Simulation summary

## Ni7Sb [Fm-3m]
GAM results
remark: doubtful: it includes the strain energy of another functional's geometry
formation energy: -0.1 eV/atom

## CsNa2SbSe4 [I-42m]
rSCAN results
remark: doubtful: it includes the strain energy of another functional's geometry
formation energy: -0.9 eV/atom

## MoN4Ru2Ti [P3m1]
MACE-MPA-0 (machine-learned potential) results
formation energy: -0.2 eV/atom

## InMn2Ru [F-43m]
MACE-MPA-0 (machine-learned potential) results
formation energy: 0.2 eV/atom

## BaMoCl6 [R-3]
GGA-PBEsol results
formation energy: -1.5 eV/atom

## MgPbTe6Zn4 [P3m1]
r²SCAN results
formation energy: -0.6 eV/atom

## Au6InSn [Cmmm]
GGA-PBEsol results
formation energy: -0.1 eV/atom

## AuNi2Ti2 [P4/mbm]
SevenNet-l3i5 (machine-learned potential) results
formation energy: -0.5 eV/atom

## As2Cu2Sn [I-42d]
PET-OMAD-S (machine-learned potential) results
formation energy: 0.2 eV/atom

## Ag5Cu3 [I4mm]
GGA-PBEsol results
formation energy: 0.1 eV/atom

## Bi2PSc6 [P-62m]
r²SCAN results
formation energy: -0.8 eV/atom

## Pt2TaTi5 [P-4m2]
PET-OMat-S (machine-learned potential) results
formation energy: -0.6 eV/atom

## CdMg3Se6Zn2 [Cm]
PET-MAD-S 1.6 (machine-learned potential) results
formation energy: -1.1 eV/atom

## C2N2TaTi3 [R-3m]
N12 results
formation energy: -1.2 eV/atom

## Au4Cu3Ni2Sn3 [P3m1]
LDA results
remark: doubtful: it includes the strain energy of another functional's geometry
formation energy: 0.0 eV/atom

## CuMoO4 [P2/c]
GGA-PBEsol results
formation energy: -1.5 eV/atom
observed: CuMoO4 (P-1): formation enthalpy = -225 kcal/mol (298 K)

## AgLaMgSi2 [I-4m2]
GGA-PBEsol results
formation energy: -0.5 eV/atom

## AlIn3N2P2 [Pmm2]
r²SCAN results
formation energy: -0.3 eV/atom

## BaMn2Si2 [I4/mmm]
r2SCAN-L results
remark: doubtful: it includes the strain energy of another functional's geometry
formation energy: -0.3 eV/atom

## B4N3P [Amm2]
RPA@r2SCAN results
formation energy: -0.6 eV/atom

## BiCo3CuIn [P3m1]
GGA-PBEsol results
formation energy: 0.3 eV/atom

## Sn4Cd2STe5 [P3m1]
MACE-MPA-0 (machine-learned potential) results
formation energy: -0.3 eV/atom

## NbTa2Te8W [Pmm2]
rev-vdW-DF2 results
formation energy: -0.3 eV/atom

## HfPSc [P4/nmm]
HSE results
remark: doubtful: it includes the strain energy of another functional's geometry
formation energy: -1.0 eV/atom